Simulation summary

crystal	symmetry	system	functional	remark	highest zone-center phonon [cm⁻¹]
InGaS2	P21/m	+2.4% biaxial strain in the (010) plane, other dimensions held	r2SCAN	without LO-TO splitting	421
Ta2VRh	P4/mmm	-	optPBE-vdW	without LO-TO splitting	274
Hf2Sn2O	No. 164	-	HISS	without LO-TO splitting	396
MgRh2PtB	No. 123	-	HSE06	without LO-TO splitting	643
NaSbTe2	No. 160	-	PET-OMat-S (machine-learned potential)	without LO-TO splitting	163
strontium aluminosilicate (SrAl2Si2O8)	No. 147	at the lattice parameters of BaAl2Si2O8	HSE06	without LO-TO splitting	1156
KHI2	No. 140	-	PET-OMat-S (machine-learned potential)	without LO-TO splitting	772
Hf2Nb5	R-3m	-	PBEsol	without LO-TO splitting	184